a collision-limit estimate on CCSD(T)//PBE0-D3(BJ) gives the gas-phase reaction GeF2 → GeF + F (remark: not checked against measurements) a log10 of the upper limit to the high-pressure-limit rate constant (s⁻¹) at 200 °C of -43.8, a log10 of the upper limit to the high-pressure-limit rate constant (s⁻¹) at 300 °C of -33.3 and a log10 of the upper limit to the high-pressure-limit rate constant (s⁻¹) at 400 °C of -26.0.

a collision-limit estimate on CCSD(T)//PBE0-D3(BJ) gives the gas-phase reaction TiF4 → TiF3 + F (remark: not checked against measurements) a log10 of the upper limit to the high-pressure-limit rate constant (s⁻¹) at 200 °C of -43.0, a log10 of the upper limit to the high-pressure-limit rate constant (s⁻¹) at 300 °C of -32.4 and a log10 of the upper limit to the high-pressure-limit rate constant (s⁻¹) at 400 °C of -25.0.

a collision-limit estimate on ωB97M-V//PBE0-D3(BJ) gives the gas-phase reaction BH2(NH2) → BH(NH2) + H (remark: not checked against measurements) a log10 of the upper limit to the high-pressure-limit rate constant (s⁻¹) at 200 °C of -32.4, a log10 of the upper limit to the high-pressure-limit rate constant (s⁻¹) at 300 °C of -23.8 and a log10 of the upper limit to the high-pressure-limit rate constant (s⁻¹) at 400 °C of -17.7.

a collision-limit estimate on CCSD(T)//PBE0-D3(BJ) gives the gas-phase reaction Ru(C4H6)(CO)3 → Ru(C4H6)(CO)2 + CO (C4H6: butadiene) (remark: not checked against measurements) a log10 of the upper limit to the high-pressure-limit rate constant (s⁻¹) at 200 °C of 0.4, a log10 of the upper limit to the high-pressure-limit rate constant (s⁻¹) at 300 °C of 3.6 and a log10 of the upper limit to the high-pressure-limit rate constant (s⁻¹) at 400 °C of 5.8.

a collision-limit estimate on CCSD(T)//PBE0-D3(BJ) predicts that the gas-phase reaction Cr(CO)5(PMe3) → Cr(CO)4(PMe3) + CO (remark: not checked against measurements; the program warned about an electronic state) has a log10 of the upper limit to the high-pressure-limit rate constant (s⁻¹) at 200 °C of -2.1, a log10 of the upper limit to the high-pressure-limit rate constant (s⁻¹) at 300 °C of 1.4 and a log10 of the upper limit to the high-pressure-limit rate constant (s⁻¹) at 400 °C of 3.8.

a collision-limit estimate on r2SCAN-D4//PBE0-D3(BJ) predicts that the gas-phase reaction S(OMe)2 → S(OMe) + OMe (remark: not checked against measurements) has a log10 of the upper limit to the high-pressure-limit rate constant (s⁻¹) at 200 °C of -7.9, a log10 of the upper limit to the high-pressure-limit rate constant (s⁻¹) at 300 °C of -3.2 and a log10 of the upper limit to the high-pressure-limit rate constant (s⁻¹) at 400 °C of 0.1.

a collision-limit estimate on PBE0-D3(BJ) predicts that the gas-phase reaction Sb(SMe)3 → Sb(SMe)2 + SMe (remark: not checked against measurements) has a log10 of the upper limit to the high-pressure-limit rate constant (s⁻¹) at 200 °C of -7.6, a log10 of the upper limit to the high-pressure-limit rate constant (s⁻¹) at 300 °C of -3.0 and a log10 of the upper limit to the high-pressure-limit rate constant (s⁻¹) at 400 °C of 0.2.

a collision-limit estimate on PBE0-D3(BJ) predicts that the gas-phase reaction TaCl2(OH)3 → TaCl2(OH)2 + OH (remark: not checked against measurements) has a log10 of the upper limit to the high-pressure-limit rate constant (s⁻¹) at 200 °C of -30.6, a log10 of the upper limit to the high-pressure-limit rate constant (s⁻¹) at 300 °C of -22.1 and a log10 of the upper limit to the high-pressure-limit rate constant (s⁻¹) at 400 °C of -16.2.

a collision-limit estimate on PBE0-D3(BJ) predicts that the gas-phase reaction Al(OSiMe3)3 → Al(OSiMe3)2 + OSiMe3 (remark: not checked against measurements) has a log10 of the upper limit to the high-pressure-limit rate constant (s⁻¹) at 200 °C of -38.7, a log10 of the upper limit to the high-pressure-limit rate constant (s⁻¹) at 300 °C of -28.3 and a log10 of the upper limit to the high-pressure-limit rate constant (s⁻¹) at 400 °C of -21.0.

a collision-limit estimate on CCSD(T)//PBE0-D3(BJ) predicts that the gas-phase reaction AlCl2(Me-amd) → AlCl(Me-amd) + Cl (Me-amd: N,N'-dimethylacetamidinato) (remark: not checked against measurements; a structure keeps a stray imaginary mode) has a log10 of the upper limit to the high-pressure-limit rate constant (s⁻¹) at 200 °C of -39.9, a log10 of the upper limit to the high-pressure-limit rate constant (s⁻¹) at 300 °C of -29.9 and a log10 of the upper limit to the high-pressure-limit rate constant (s⁻¹) at 400 °C of -23.0.

a collision-limit estimate on ωB97M(2)//PBE0-D3(BJ) predicts that the gas-phase reaction B(NEt2)3 → B(NEt2)2 + NEt2 (remark: not checked against measurements) has a log10 of the upper limit to the high-pressure-limit rate constant (s⁻¹) at 200 °C of -28.3, a log10 of the upper limit to the high-pressure-limit rate constant (s⁻¹) at 300 °C of -19.5 and a log10 of the upper limit to the high-pressure-limit rate constant (s⁻¹) at 400 °C of -13.3.

a collision-limit estimate on ωB97M(2)//PBE0-D3(BJ) predicts that the gas-phase reaction GaH2(iBu) → GaH2 + iBu (remark: not checked against measurements) has a log10 of the upper limit to the high-pressure-limit rate constant (s⁻¹) at 200 °C of -14.9, a log10 of the upper limit to the high-pressure-limit rate constant (s⁻¹) at 300 °C of -9.0 and a log10 of the upper limit to the high-pressure-limit rate constant (s⁻¹) at 400 °C of -4.9.

a collision-limit estimate on ωB97M(2)//PBE0-D3(BJ) gives the gas-phase reaction SnF → Sn + F (remark: not checked against measurements; spin-orbit coupling is treated only roughly) a log10 of the upper limit to the high-pressure-limit rate constant (s⁻¹) at 200 °C of -36.8, a log10 of the upper limit to the high-pressure-limit rate constant (s⁻¹) at 300 °C of -27.8 and a log10 of the upper limit to the high-pressure-limit rate constant (s⁻¹) at 400 °C of -21.5.

a collision-limit estimate on PBE0-D3(BJ) predicts that the gas-phase reaction SiF3(OAc) → SiF3 + OAc (remark: not checked against measurements) has a log10 of the upper limit to the high-pressure-limit rate constant (s⁻¹) at 200 °C of -34.7, a log10 of the upper limit to the high-pressure-limit rate constant (s⁻¹) at 300 °C of -25.2 and a log10 of the upper limit to the high-pressure-limit rate constant (s⁻¹) at 400 °C of -18.6.

a collision-limit estimate on CCSD(T)//PBE0-D3(BJ) gives the gas-phase reaction InMeCl2 → InMeCl + Cl (remark: not checked against measurements) a log10 of the upper limit to the high-pressure-limit rate constant (s⁻¹) at 200 °C of -24.5, a log10 of the upper limit to the high-pressure-limit rate constant (s⁻¹) at 300 °C of -17.2 and a log10 of the upper limit to the high-pressure-limit rate constant (s⁻¹) at 400 °C of -12.0.

a collision-limit estimate on CCSD(T)//PBE0-D3(BJ) gives the gas-phase reaction [AlMeCl2]2 → 2 AlMeCl2 (remark: not checked against measurements) a log10 of the upper limit to the high-pressure-limit rate constant (s⁻¹) at 200 °C of 4.8, a log10 of the upper limit to the high-pressure-limit rate constant (s⁻¹) at 300 °C of 7.2 and a log10 of the upper limit to the high-pressure-limit rate constant (s⁻¹) at 400 °C of 8.8.